Calculated properties

r2SCAN+rVV10 gives the reaction GeH3SiH3(g) → GeH2SiH3* + H* (dissociative adsorption) at the two atoms of one dimer (bare Si and bare Si) on otherwise H-covered Si(001)-2×1 (2.36 nm² cell) (remark: so low a frequency is only rough) a lower bound on the magnitude of the unstable-mode frequency at the transition state of 126 cm-1.
r2SCAN+rVV10 gives the etch step (*N)2SiF2 + HF(g) + HF(g) → (*N)SiF3 + *NH + HF(g) (HF breaking the Si-N back bond, with a second HF as the proton's relay; once the site has reacted with 1 HF) on β-phase Si3N4 (10-10) surface functionalized with NH2 at 4.5 groups/nm² and NH at 4.5 groups/nm² (computational cell spanning 1.32 nm² in the surface plane) (remark: so low a frequency is only rough) a lower bound on the wavenumber of the unstable (imaginary) mode at the TS of 193 cm-1.
r2SCAN+rVV10 predicts that the reaction Mg-O-H* + SiMe3(NMe2) → Mg-O-SiMe3* + HNMe2 (next cycle's ligand exchange; following O-H* + MgCp2 → O-Mg(C5H5)* + CpH and then O-Mg(C5H5)* + H2O → O-Mg(OH)* + CpH; the grafted Mg is bonded to two O and one OH of the surface) on α-cristobalite SiO2(101) at a hydroxyl coverage of 4.9 nm⁻² (one OH per silanol Si) (calculated in a cell of 1.63 square nanometers) (remark: the reference surface relaxed to a lower form; the saddle covers only part of the step; the starting fragment isn't quite the equation's; so low a frequency is only rough) has a lower bound on the magnitude of the unstable-mode frequency at the transition state of 65 cm-1.